DFT results

With r²SCAN, we obtain for BaB2S4 (Cc, No. 9) a formation energy per atom of -1.15 eV/atom.
With G0W0 from r2SCAN (with r2SCAN's spin-orbit coupling added), we obtain for GaBiO3 (Pcca, No. 54) a calculated min. direct gap (G0W0, incl. SOC) of 3.38 eV and a calculated direct QP gap minus fundamental QP gap (G_0W_0, SOC included) of 0.08 eV.
Calculations on Pd8Fe3 (C2/m, No. 12) with r²SCAN yield an atomic volume of 14.3 Å³/atom.
Calculations on CdSnI4 (R-3m) with HSE06+D3 yield a calculated band gap Eg of 2.13 eV.
Calculations on Ir2ScB2 (I4/mmm, No. 139) with r²SCAN yield a TDDFT absorption depth at 30.4 nm of 9.3 nm, a TDDFT absorption depth at 58.4 nm of 6.7 nm, a R(30.4 nm) from TDDFT of 3.85 % and a R(58.4 nm) from TDDFT of 21.1 %.
With r²SCAN, we obtain for the (211) surface of Ti6CN2 (P42/mnm) a γ_surf of 2.75 J m⁻².
With r²SCAN, we obtain for ordered Mg0.8Cd0.2S (R3m, No. 160) a modulus of elasticity in shear of 20 GPa and a Young's modulus of 54 GPa.
With r²SCAN, we obtain for the (1 0 1) Mo4VSi3 surface (I4/mcm, No. 140) a γ_surf of 2.55 J m⁻².
Calculations on AlGaAsP (R3m, No. 160) with HSE06 yield a calculated minimum vertical gap between the valence and conduction bands of 2.07 eV, a D_calc of 3.88 g cm⁻³ and a decomposition energy ΔEd (compound minus competing phases) of 34 meV per atom.
Calculations on NpNd6O12 (R-3, No. 148) with HSE06 (remark: 4f levels left out) yield a calculated minimum vertical gap between the valence and conduction bands of 3.70 eV and a calculated Eg^SOC of 3.35 eV.
Calculations on GePN3 (Cc, No. 9) with r2SCAN with independent particles and HSE06's gap, at long wavelengths yield an independent-particle birefringence Δn in the long-wavelength limit of 0.092 and a n(0) (IPA) of 2.01.
With r²SCAN, we obtain for Cd5Ag5Mg2 (C2/m, No. 12) a total magnetic moment per atom of 0.00 Bohr magnetons per atom.